Simulation summary

formula & symmetry & system & functional & result \\
\hline
WMoTe4 & - & Br substituting for Te (next to 2 Mo and 1 W) in a sheet, 6.25% Br & DFT (PBEsol) & vertical height h between the lowest and highest atoms 3.722 Å; avg. dopant–NN distance (3 neighbors) 2.583 Å; relative change in area per atom -0.671 % \\
Hf3TiSe8 & C2/m & sheet, 2 layers & PBE+D3(BJ) & vertical height h between the lowest and highest atoms 9.298 Å; average layer-to-layer distance 6.066 Å \\
WS2 & - & neutral S vacancy in a sheet, 36-atom cell & DFT (PBEsol) & vertical height h between the lowest and highest atoms 3.251 Å; average outward movement of the atoms coordinating the defect site -0.021 Å; displacement d$_{max}$ of the most displaced host atom 0.091 Å \\
AlN & - & neutral N antisite on the Al site in a sheet, 32-atom cell & DFT (PBE) & vertical height h between the lowest and highest atoms 0.000 Å; average outward movement of the atoms coordinating the defect site -0.352 Å; displacement d$_{max}$ of the most displaced host atom 0.352 Å \\
MoS2 & - & neutral S-on-Mo antisite in a sheet, 36-atom cell & DFT (PBE) & vertical height h between the lowest and highest atoms 3.150 Å; average outward movement of the atoms coordinating the defect site 0.069 Å; displacement d$_{max}$ of the most displaced host atom 0.104 Å \\
GeBi$_2$Te$_4$ & - & neutral missing Ge atom in a sheet, under +1% of biaxial strain in its plane, 28-atom cell & DFT (PBEsol) & vertical height h between the lowest and highest atoms 10.89 Å; average outward movement of the atoms coordinating the defect site -0.198 Å; displacement d$_{max}$ of the most displaced host atom 0.218 Å \\
BP & - & neutral missing P atom in a sheet, 32-atom cell & DFT (PBE) & vertical height h between the lowest and highest atoms 0.000 Å; average outward movement of the atoms coordinating the defect site -0.079 Å; displacement d$_{max}$ of the most displaced host atom 0.079 Å \\
WSSe & - & neutral Se antisite on the S site in a sheet, under -1% of biaxial strain in its plane, 36-atom cell & DFT (PBE) & vertical height h between the lowest and highest atoms 3.479 Å; average outward movement of the atoms coordinating the defect site 0.006 Å; displacement d$_{max}$ of the most displaced host atom 0.047 Å \\
HfSSe & - & neutral S-on-Se antisite in a sheet, under +2.4% of biaxial strain in its plane, 36-atom cell & DFT (PBEsol) & vertical height h between the lowest and highest atoms 2.934 Å; average outward movement of the atoms coordinating the defect site -0.018 Å; displacement d$_{max}$ of the most displaced host atom 0.024 Å \\
PtTe$_2$ & - & In replacing Pt in a sheet, 8.33% In & DFT (PBE) & vertical height h between the lowest and highest atoms 3.070 Å; avg. dopant–NN distance (6 neighbors) 2.967 Å; relative change in area per atom -0.471 % \\
MoPBr & - & neutral missing P atom in a sheet, 36-atom cell & DFT (PBE) & vertical height h between the lowest and highest atoms 3.518 Å; average outward movement of the atoms coordinating the defect site 0.079 Å; displacement d$_{max}$ of the most displaced host atom 0.394 Å \\
NbSSe & - & P replacing Se in a sheet, 25% P & r2SCAN meta-GGA & vertical height h between the lowest and highest atoms 3.299 Å; avg. dopant–NN distance (3 neighbors) 2.452 Å; relative change in area per atom 0.017 % \\
ordered BiSbSe$_{0.5}$Te$_{2.5}$ & - & neutral Te antisite on the Bi site in a sheet, 20-atom cell & DFT (PBEsol) & vertical height h between the lowest and highest atoms 7.407 Å; average outward movement of the atoms coordinating the defect site 0.038 Å; displacement d$_{max}$ of the most displaced host atom 0.454 Å \\
ordered InSe$_{0.5}$S$_{0.5}$ & - & neutral In antisite on the Se site in a sheet, 36-atom cell & DFT (PBE) & vertical height h between the lowest and highest atoms 6.826 Å; average outward movement of the atoms coordinating the defect site -0.253 Å; displacement d$_{max}$ of the most displaced host atom 0.366 Å \\
ordered W$_{0.5}$Mo$_{0.5}$Se$_2$ & - & neutral missing Mo atom in a sheet, 36-atom cell & DFT (PBEsol) & vertical height h between the lowest and highest atoms 3.361 Å; average outward movement of the atoms coordinating the defect site -0.037 Å; displacement d$_{max}$ of the most displaced host atom 0.056 Å \\
BiSnSbTe$_4$ & - & neutral Sn antisite on the Bi site in a sheet, 28-atom cell & DFT (PBE) & vertical height h between the lowest and highest atoms 11.19 Å; average outward movement of the atoms coordinating the defect site -0.039 Å; displacement d$_{max}$ of the most displaced host atom 0.090 Å \\
WSe$_2$ & - & neutral missing Se atom in a sheet, 36-atom cell & DFT (PBEsol) & vertical height h between the lowest and highest atoms 3.527 Å; average outward movement of the atoms coordinating the defect site -0.050 Å; displacement d$_{max}$ of the most displaced host atom 0.151 Å \\
HfZrS2Te2 & - & neutral Zr-on-Hf antisite in a sheet, 36-atom cell & DFT (PBE) & vertical height h between the lowest and highest atoms 3.276 Å; displacement d$_{max}$ of the most displaced host atom 0.040 Å \\
ZrSeTe & - & Y replacing Zr in a sheet, 8.33% Y & DFT (PBEsol) & vertical height h between the lowest and highest atoms 3.457 Å; avg. dopant–NN distance (6 neighbors) 2.909 Å; relative change in area per atom 1.431 % \\
In$_2$BiSbTe$_6$ & - & neutral missing In atom (site 2 of 2) in a sheet, 20-atom cell & DFT (PBE) & vertical height h between the lowest and highest atoms 7.485 Å; average outward movement of the atoms coordinating the defect site -0.456 Å; displacement d$_{max}$ of the most displaced host atom 2.587 Å \\
ordered W$_{0.5}$Mo$_{0.5}$SSe & - & Cl replacing Se in a sheet, under +2.25% of biaxial strain in its plane, 25% Cl & DFT (PBEsol) & vertical height h between the lowest and highest atoms 3.264 Å; avg. dopant–NN distance (3 neighbors) 2.495 Å; relative change in area per atom 0.000 % \\
ordered SnS$_{1.5}$Se$_{0.5}$ & - & neutral Se antisite on the S site (site 1 of 3) in a sheet, 36-atom cell & r2SCAN meta-GGA & vertical height h between the lowest and highest atoms 3.263 Å; average outward movement of the atoms coordinating the defect site 0.006 Å; displacement d$_{max}$ of the most displaced host atom 0.033 Å \\
PtSeTe & - & neutral Se antisite on the Pt site (site 3 of 3) in a sheet, 36-atom cell & DFT (PBE) & vertical height h between the lowest and highest atoms 14.09 Å; average outward movement of the atoms coordinating the defect site 0.184 Å; displacement d$_{max}$ of the most displaced host atom 0.243 Å \\
GeSb$_2$S$_2$Te$_2$ & - & Sn replacing Sb (site 1 of 2) in a sheet, 12.5% Sn & DFT-LDA & vertical height h between the lowest and highest atoms 10.21 Å; avg. dopant–NN distance (3 neighbors) 2.714 Å; relative change in area per atom -1.079 % \\